Calculated properties

Task: estimate the GGA-PBE result for hexagonal Cs (P6_3/mmc) (remark: without LO-TO splitting).
Answer: highest optical phonon frequency at Γ 36 1/cm